Simulation summary

interstitial B at the NiAl(110)/Ru(0001) coincidence interface, A = 0.93 nm² per solute, coincidence lattice of 8:15 surface meshes, azimuthal rotation 30°, Ru strained by -0.2% and -2.2% by r2SCAN (remark: this method missed its lab check; an idealized interface, with no sites tried inside the Ru; the conductor would break within itself first) -> Rice-Wang change in the work of separation per solute atom (negative if embrittling) (solute on the Ru fracture surface) 0.18 eV, change in the work of separation per area (solute on the Ru fracture surface) 0.03 J/m²
silicon in Fd-3m, interstitial Fe at the perfect 60° dislocation, Burgers vector 1/2⟨110⟩, line along ⟨110⟩, glide plane (111), core structure: glide set, with a 5/7 ring and its core atoms paired along the line, one defect per 15.4 Å of line by r2SCAN (remark: not checked against measurements; an electronic state is unsure) -> transition level above the bulk valence band (+1/0, in the bulk) 0.15 eV
thermal ALD of CoAl on the Al/Co-terminated (110) surface of CoAl (first half-cycle Co(CO)3(NO), second half-cycle AlH3(N(CH3)3)), doses: 10 Pa for 2 s then 100 Pa for 10 s, with 5 s purges by a mean-field microkinetic model on rev-vdW-DF2 (worse than guessing on published processes) (remark: this model missed its lab check; growth from the precursor alone may be false; the model has no sink for the precursor's carbon, so any that stays limits growth; saturation is unsure, as dense layers rebuild the surface; the cycles deposit an excess of the co-reactant's metal, off the film's composition, with solid AlN favoured; the amount may depend on the film's assumed reach; the co-reactant alone keeps depositing its own metal) -> net Al growth per cycle (400 °C) 1.1e+07 atoms/nm², net Co growth per cycle (400 °C) 3.4 atoms/nm²
amorphous SiO2 with 4.1 OH per nm², reaction C5H15N2Si* + H* → CH4 + C4H12N2Si* at a full inhibitor layer of tris(dimethylamino)(methyl)silane (bound by SiMe(NMe2)3 + H* → SiC5H15N2* + C2H7N; 1.4 per nm²), 1.45 nm² cell by rev-vdW-DF2//r²SCAN+rVV10 (remark: r2SCAN+rVV10 missed its lab check on layers' densities and losses; one patch of a glass that a learned potential made; the slab has a lower form) -> reaction energy (to the adsorbed products) -0.27 eV, reaction energy (to the separated products) -0.11 eV, desorption energy of the gaseous product 0.15 eV
reaction Ru(acac)2(CO)2* → Ru(acac)(CO)2* + acac* on Ru(0001) precovered with 7.5 H per nm², 1.59 nm² cell, acac: acetylacetonate by r²SCAN+rVV10//rev-vdW-DF2 (remark: the same calculation in rev-vdW-DF2 missed its lab check on clean surfaces' barriers; the saddle is mainly another motion than the bond's breaking) -> activation barrier from the adsorbed reactant 0.80 eV
IrF6 + CH3OH → Ir(CH3O)F5 + HF protolysis transition state in the gas phase, quartet path by ωB97X-D3(BJ) -> Ir-F distance (breaking bond) 2.50 Å, Ir-F Mayer bond order (breaking bond) 0.18, H-O distance (breaking bond) 1.81 Å, H-O Mayer bond order (breaking bond) 0.04, Ir-O distance (forming bond) 2.64 Å, Ir-O Mayer bond order (forming bond) 0.13
amorphous mixed oxide of indium, gallium and zinc in the atomic proportions 1:1:4, Zn atom (bonded to 5 O; 3.77 Å from the defect) at interstitial H (charge -1; as a hydroxyl; nearest metals Zn at 2.5 Å, Zn at 2.5 Å, Zn at 2.5 Å, Zn at 2.6 Å and Zn at 3.1 Å) by r2SCAN (remark: not checked against measurements; a learned potential made the glass; metals trap two of the electrons, and in HSE06 such forms are almost never as stable as charge +1; without the cell's charged background, about 0.2 eV higher per unit of positive charge; with the core hole its sign may differ) -> initial-state Zn 1s binding-energy shift (relative to its element's mean in the defect-free film) -0.29 eV, initial-state Zn 1s binding-energy shift (relative to the same atom without the defect) -0.01 eV
Sn atom dissolved interstitially in amorphous Si3N4, q = +2, EF = Eg/2 above the VBM, average of the lowest-energy sites of all cells by HSE06 on r²SCAN geometries (remark: not checked against measurements; a learned potential made the glass; the guest binds to a flaw of the glass in some cells) -> solution energy (against a free Sn atom) -0.82 eV
clean GaN(0001) surface with gallium adatoms in a (2×2) arrangement, reaction CH4(g) → CH3* + H* (dissociative adsorption; CH3 goes to the Ga rest atom and H to the Ga adatom) at an adatom and the nearest rest atom (bare Ga and bare Ga), 1.05 nm² surface cell by transition-state theory on r²SCAN+rVV10 (remark: this method missed its lab check on barriers) -> log10 of the rate of crossing the barrier in s⁻¹ (from the gas at 1 Torr, per free site, 700 °C) -1.1, log10 of the rate of crossing the barrier in s⁻¹ (from the gas at 1 Torr, per free site, 900 °C) -0.3, log10 of the rate of crossing the barrier in s⁻¹ (from the gas at 1 Torr, per free site, 1100 °C) 0.3
gaseous Ti(NEtMe)⁺, triplet, rearranged, cation of: (ethylmethylamido)titanium by ωB97M-V//ωB97X-D3(BJ) (remark: the singlet is spin-contaminated, so the true gap is probably about twice this) -> electronic energy of the singlet relative to the triplet 0.38 eV
V_N near the interfaces of Si3N4 on polar-terminated Al0.25Ga0.75N, Si3N4/Al0.25Ga0.75N interface #2 (N-polar, (000-1)), 5.3 Å on the amorphous Si3N4 side, bonded to 3 Si, EF at the valence-band top of Al0.25Ga0.75N, N2 molecules as reference by r2SCAN (remark: one site in one model; a lower state of another sort isn't counted; not checked against measurements) -> formation energy (charge 0) 3.03 eV
RuF3* → RuF2* + F* step on ruthenium/silicon-terminated CsCl-type RuSi(110) by optB88-vdW//rev-vdW-DF2 (remark: this method puts whole depositions too far uphill) -> reaction energy (each species adsorbed separately) -0.52 eV
surface-hydroxylated (0001) α-Al2O3 (areal density of bridging OH = 15.3 nm⁻²), Si atom (in C2H6Si; bonded to 2 C, and to 2 O of the surface) of the adsorbed product of the step O-H* + O-SiMe2(NMe2)* → (O)2SiMe2* + HNMe2 (earlier: SiMe2(NMe2)2 binds at O-H and loses NMe2 as HNMe2), θ = 0.73 nm⁻² by HSE06 ΔSCF on r²SCAN+rVV10 geometries (remark: not checked against measurements; the product may have lower forms) -> core-level Si 2p3/2 binding-energy shift (relative to Si bonded to 2 N and 2 C in gaseous SiMe2(NMe2)2) -0.77 eV
gas-phase reaction SnF(OH)3 → Sn(OH)3 + F by a collision-limit estimate on r²SCAN-D4//PBE0-D3(BJ) (remark: not checked against measurements) -> log10 of an upper bound on the high-pressure rate constant in s⁻¹ (200 °C) -33.9, log10 of an upper bound on the high-pressure rate constant in s⁻¹ (300 °C) -25.1, log10 of an upper bound on the high-pressure rate constant in s⁻¹ (400 °C) -18.9
Sn-decorated Σ5 (210)[001] symmetric tilt grain boundary in bcc Mo, boundary loaded with 1.13 solute atoms per nm² by r2SCAN (remark: this method missed its lab check) -> segregation energy from its most stable site in bulk Mo (negative if bound) (most stable site) -0.92 eV
aqueous-phase conversion of [Fe(H2O)6]³⁺ to [Fe(C3H5NO2S)(H2O)3]⁺ by uptake of C3H5NO2S²⁻ and loss of 3 H2O, ligand, in any protonation state: L-cysteinate by r²SCAN-D4/SMD//B3LYP-D4 with no outer waters (remark: the same calculation in ωB97M-V/SMD missed its lab check; the method's mean absolute error on like measurements is 8.8 log units; a ligand is largely a radical, so the oxidation state is only formal) -> log10 of the binding constant at 25 °C 48.7